DFT results

Crystal  Case  Theory  Remark  Result
otherwise H-covered Si(001) with a (2×1) reconstruction  reaction SiH3Cl(g) → SiH3* + Cl* (dissociative adsorption) at the two atoms of one dimer (bare Ge and bare Ge), periodic surface cell, 2.36 nm²  transition-state theory on rev-vdW-DF2//r2SCAN+rVV10  r2SCAN+rVV10 missed its lab check on barriers  log10 of the rate of crossing the barrier in s⁻¹ (from the gas at 1 Torr, per free site, 400 °C) 1.1; log10 of the rate of crossing the barrier in s⁻¹ (from the gas at 1 Torr, per free site, 600 °C) 1.3; log10 of the rate of crossing the barrier in s⁻¹ (from the gas at 1 Torr, per free site, 800 °C) 1.5; log10 of the rate of crossing the barrier in s⁻¹ (from the gas at 1 Torr, per free site, 1000 °C) 1.7; log10 of the rate constant of crossing the barrier in s⁻¹ (from the adsorbed state, 400 °C) 8.6; log10 of the rate constant of crossing the barrier in s⁻¹ (from the adsorbed state, 600 °C) 9.3
H-terminated Si(100)-(2×1), one H per dimer atom  etch step H2O2(g) → H2O (near the surface, with no covalent bond to it) + O (on a further Si and a further Si), with the surface's Si-Si parted (the first reaction of H2O2 near the Si-Ge back bond of (*Ge)2(*GeH)SiH; Ge in place of three of the site's Si neighbours), 1.18 nm^2 surface supercell  transition-state theory on HSE06-D3(BJ)//r2SCAN+rVV10  r2SCAN+rVV10 missed its lab check on barriers; another bond may react more easily  log10 of the rate of crossing the barrier in s⁻¹ (from the gas at 1 Torr, per free site, 25 °C) -12.8; log10 of the rate of crossing the barrier in s⁻¹ (from the gas at 1 Torr, per free site, 250 °C) -6.3; log10 of the rate of crossing the barrier in s⁻¹ (from the gas at 1 Torr, per free site, 600 °C) -2.7; log10 of the rate constant of crossing the barrier in s⁻¹ (from the adsorbed state, 25 °C) -6.4; log10 of the rate constant of crossing the barrier in s⁻¹ (from the adsorbed state, 250 °C) 1.5; log10 of the rate constant of crossing the barrier in s⁻¹ (from the adsorbed state, 600 °C) 5.8
amorphous SiO2 with 4.1 OH per nm²  etch step (*O)3SiF + HCOOH(g) → (*O)2SiF(OCHO) + *OH (HCOOH breaking the Si-O back bond), at the Si that starts bonded to F at 1.59, O at 1.60, O at 1.61 and O at 1.63 Å, whose 1.63 Å bond breaks, 1.45 nm² cell  transition-state theory on rev-vdW-DF2//r2SCAN+rVV10  r2SCAN+rVV10 missed its lab check on barriers; one patch of a glass that a learned potential made; one site of one small amorphous model; the reference surface relaxed to a lower form; the surface is metastable, as it has a lower form  log10 of the rate of crossing the barrier in s⁻¹ (from the gas at 1 Torr, per free site, 250 °C) -3.4; log10 of the rate of crossing the barrier in s⁻¹ (from the gas at 1 Torr, per free site, 600 °C) -1.8; log10 of the rate constant of crossing the barrier in s⁻¹ (from the adsorbed state, 25 °C) -6.3; log10 of the rate constant of crossing the barrier in s⁻¹ (from the adsorbed state, 250 °C) 1.4; log10 of the rate constant of crossing the barrier in s⁻¹ (from the adsorbed state, 600 °C) 5.5
Ge(110) surface covered with adsorbed chlorine  reaction SiH4(g) + Cl* → H* + SiH3Cl(g) (exchange with a surface group; the two bonds swap partners) at a surface Ge atom, periodic surface cell, 1.36 nm²  transition-state theory on ωB97M-V//r2SCAN+rVV10 with a CCSD(T) cluster correction  not checked against measurements; includes the strain of a crowded layer  log10 of the rate of crossing the barrier in s⁻¹ (from the gas at 1 Torr, per free site, 300 °C) -14.3; log10 of the rate of crossing the barrier in s⁻¹ (from the gas at 1 Torr, per free site, 400 °C) -11.8; log10 of the rate of crossing the barrier in s⁻¹ (from the gas at 1 Torr, per free site, 500 °C) -9.9; log10 of the rate constant of crossing the barrier in s⁻¹ (from the adsorbed state, 300 °C) -7.7; log10 of the rate constant of crossing the barrier in s⁻¹ (from the adsorbed state, 400 °C) -5.1
step-and-terrace 4H-SiC(0001) surface, H-covered, with a step height of one bilayer  reaction CH3(g) + H* → CH4(g) (abstraction by a radical) at a surface C atom at a step's edge, periodic surface cell, 2.62 nm²  transition-state theory on rev-vdW-DF2//r2SCAN+rVV10  r2SCAN+rVV10 missed its lab check on barriers  log10 of the rate of crossing the barrier in s⁻¹ (from the gas at 1 Torr, per free site, 1100 °C) 3.1; log10 of the rate of crossing the barrier in s⁻¹ (from the gas at 1 Torr, per free site, 1350 °C) 3.3; log10 of the rate of crossing the barrier in s⁻¹ (from the gas at 1 Torr, per free site, 1600 °C) 3.5